Calculated properties

Nb3 S8 W1 (Cm) by rVV10 -> lattice parameter a 5.772 Å, cell parameter along the b axis 3.331 Å, unit-cell edge length c 24.51 Å
Mo1 Se10 Ta4 (Cm), neutral Ta vacancy (site 1 of 4), 45 atoms per supercell by HSE06+D3(BJ) -> D(E) averaged from about 0.4 eV below to about 0.4 eV above E_F 0.433 states/eV per atom
Cu2 Ge1 Se3 (Cmc21), (100) face, 5.8 Å thick film by HSE06 hybrid DFT -> calculated band gap E_g 1.7 eV; vs observed: bulk Cu2 Ge1 Se3 (tetragonal): band gap 0.79 eV (77 K, photoconductivity)
Co8 Hf1 Mg3 (P3m1), neutral Co vacancy (site 1 of 4), 36 atoms per supercell by r2SCAN meta-GGA -> D(E) averaged from about 0.4 eV below to about 0.4 eV above E_F 0.823 states/eV per atom, spin polarization around the Fermi energy -55.99 %, total spin moment per cell 32.55 μ_B, largest local spin magnetic moment μ_spin 1.749 μ_B
Fe1 Ga1 Mn1 Ni1 (F-43m), (110) face, 6.0 Å thick film by r2SCAN meta-GGA (remark: doubtful: it includes the strain energy of another functional's geometry) -> specific surface energy 1.9 J/m^2
perovskite LuGaO3 (Pnma), (100) surface, 5.5 Å film by HSE06 hybrid DFT -> specific surface energy 1.3 J/m^2
Nb1 Ni14 Zn1 (P4/mmm), neutral H at an interstitial site, 32 atoms per supercell by GGA-PBEsol -> D(E) averaged from about 0.4 eV below to about 0.4 eV above E_F 1.299 states/eV per atom, spin polarization around the Fermi energy -38.53 %, total spin moment per cell 9.466 μ_B, largest local spin magnetic moment μ_spin 0.718 μ_B
α-PbCl2-type MnF2, (001) face, 6.9 Å thick film by HSE06 hybrid DFT (remark: not the ground state) -> ionization potential (IP) 7.5 eV
CaSn2, (10-10) film, about 12 Å thick, with Pb for the outermost Sn by HSEsol -> calculated band gap E_g 0.0 eV
GdAlO3 perovskite (Pnma) by EV93 -> largest local spin magnetic moment μ_spin 6.757 μ_B; vs observed: ordered moment 6.1 μB (for Gd, below 0.83 of the Néel temperature, neutron diffraction)
Ga1 In1 Ti2 (P4/mmm), neutral In vacancy, 32 atoms per supercell by BEEF-vdW -> D(E) averaged from about 0.4 eV below to about 0.4 eV above E_F 0.857 states/eV per atom
YScZn6 (P4/mmm), Au substituting for Zn (next to 2 Sc, 2 Y and 10 Zn), 1 in 24 by r2SCAN meta-GGA -> lattice parameter a 4.555 Å, unit-cell edge length c 6.471 Å, average nearest-neighbor distance at the 14-coordinate dopant site 3.000 Å, lattice volume change on a per-atom basis 0.654 %